Calculated properties

Formula; Case; Functional; Remark; Result
amorphous SiO2 with 4.1 OH per nm²; reaction O-H* + WF6 → O-WF5* + HF, 1.45 nm² cell, gas at 10 Pa; transition-state theory on optB88-vdW//r2SCAN+rVV10; "r2SCAN+rVV10 missed its lab check on sticking probabilities; one patch of a glass that a learned potential made; the slab has a lower form"; "Arrhenius activation energy of the reaction from the adsorbed state at 250 °C 0.67 eV; log10 of the rate constant from the adsorbed state in s⁻¹ at 250 °C 4.1; common logarithm of the rate coefficient for the reverse process (per second) at 250 °C 12.1; log10 of the probability of reaction per gas-surface collision at 250 °C -6.3"
clean TiN (100) facet; "reaction Ru(EtCp)2 → C14H17Ru* + H* (by C-H scission, on the surface's metal atoms; Ru(EtCp)2 = bis(ethylcyclopentadienyl)ruthenium) at a full inhibitor layer of pivalic acid (bound by tBuCOOH → C5H9O2* + ½ H2; 3.9 per nm²), 1.78 nm² supercell, gas pressure 10 Pa"; transition-state theory on optB88-vdW//r2SCAN+rVV10; "not checked against measurements; from a constrained structure, not a true saddle; its electronic state is in doubt; the reference layer relaxed to a lower form; with estimated vibrations"; "Arrhenius activation energy of the reaction from the adsorbed state at 250 °C 2.96 eV; log10 of the rate constant from the adsorbed state in s⁻¹ at 250 °C -15.0"
β-phase Si3N4(0001) covered by 6.0 OH and 6.0 NH per nm²; reaction O-H* + hexyne → O-(hexyne·H)* (hexyne = 3-hexyne), 1.50 nm² supercell, gas pressure 10 Pa; transition-state theory on optB88-vdW//r2SCAN+rVV10; "r2SCAN+rVV10 missed its lab check on sticking probabilities; the slab has a lower form"; "Arrhenius activation energy of the reaction from the adsorbed state at 250 °C 1.62 eV; log10 of the rate constant from the adsorbed state in s⁻¹ at 250 °C -3.0; common logarithm of the rate coefficient for the reverse process (per second) at 250 °C -8.9; log10 of the probability of reaction per gas-surface collision at 250 °C -13.7"
a-Al2O3 (7.2 OH/nm²); "reaction [C6H13S]* + MoCl5 → Cl* + [C6H13S]MoCl4 at a full inhibitor layer of hexanethiol (bound by HexSH + OH* → C6H13S* + H2O; 4.5 per nm²), less one molecule per cell,, 1.11 nm² supercell, gas pressure 10 Pa"; transition-state theory on optB88-vdW//r2SCAN+rVV10; "not checked against measurements; a higher saddle may lie on the way; from a constrained structure, not a true saddle; one patch of a glass that a learned potential made; the products lie above the transition state; the slab has a lower form; the top may be a constrained point on the way into the layer; with estimated vibrations"; "Arrhenius activation energy of the reaction from the adsorbed state at 400 °C 0.16 eV; log10 of the rate constant from the adsorbed state in s⁻¹ at 400 °C 9.2; log10 of the probability of reaction per gas-surface collision at 400 °C -0.7"
clean Cu(111) surface; "reaction RuO4 → RuO3* + O* at a full inhibitor layer of (dimethylamino)dimethyl(octyl)silane (bound by SiMe2(nOct)(NMe2) → SiC12H28N* + ½ H2; 1.3 per nm²), less one molecule per cell,, 1.48 nm² supercell, gas pressure 10 Pa"; transition-state theory on rev-vdW-DF2//r2SCAN+rVV10; "not checked against measurements; its electronic state is in doubt; with estimated vibrations"; "Arrhenius activation energy of the reaction from the adsorbed state at 250 °C 0.81 eV; log10 of the rate constant from the adsorbed state in s⁻¹ at 250 °C 5.3; common logarithm of the rate coefficient for the reverse process (per second) at 250 °C 9.3; log10 of the one-way (forward) rate per site in s⁻¹ at 250 °C, with no reverse reaction 4.2"
hydroxylated monoclinic HfO2(-111), with 2.3 terminal OH and 2.3 bridging OH per nm²; reaction O-H* + HfCl4 → O-HfCl3* + HCl, 1.31 nm² cell, gas at 10 Pa; transition-state theory on rev-vdW-DF2//r2SCAN+rVV10; "this method missed its lab check on sticking probabilities; the saddle may be that of another motion; with estimated vibrations"; "Arrhenius activation energy of the reaction from the adsorbed state at 250 °C 0.48 eV; log10 of the rate constant from the adsorbed state in s⁻¹ at 250 °C 7.7; common logarithm of the rate coefficient for the reverse process (per second) at 250 °C 12.7; log10 of the probability of reaction per gas-surface collision at 250 °C 0.0"
clean W(110) surface; "reaction Mo(NtBu)2(NMe2)2 → Mo(NtBu)2(NMe2)* + NMe2* (Mo(NtBu)2(NMe2)2 = bis(tert-butylimido)bis(dimethylamido)molybdenum) at a full inhibitor layer of bis(dimethylamino)dimethylsilane (bound by SiMe2(NMe2)2 → SiC4H12N* + C2H6N*; 1.3 per nm²), 1.48 nm² supercell, gas pressure 10 Pa"; transition-state theory on rev-vdW-DF2//r2SCAN+rVV10; "not checked against measurements; the inhibitors move aside, over an unknown barrier; with estimated vibrations"; "Arrhenius activation energy of the reaction from the adsorbed state at 250 °C 3.32 eV; log10 of the rate constant from the adsorbed state in s⁻¹ at 250 °C -22.7; log10 of the probability of reaction per gas-surface collision at 250 °C -37.2"
clean Ru(0001) surface; "reaction Ti(NMe2)4 → C8H23N4Ti* + H* (by C-H scission; Ti(NMe2)4 = tetrakis(dimethylamido)titanium) at a full inhibitor layer of (dimethylamino)trimethylsilane (bound by SiMe3(NMe2) → SiC5H14N* + ½ H2; 1.9 per nm²), 1.57 nm² supercell, gas pressure 10 Pa"; transition-state theory on r2SCAN+rVV10; "not checked against measurements; the inhibitors move aside, over an unknown barrier; with estimated vibrations"; "Arrhenius activation energy of the reaction from the adsorbed state at 250 °C 1.05 eV; log10 of the frequency factor for reaction of the adsorbed molecule in s⁻¹ at 250 °C 8.1; log10 of the rate constant from the adsorbed state in s⁻¹ at 250 °C -2.0; common logarithm of the rate coefficient for the reverse process (per second) at 250 °C 7.4; log10 of the probability of reaction per gas-surface collision at 250 °C -15.3"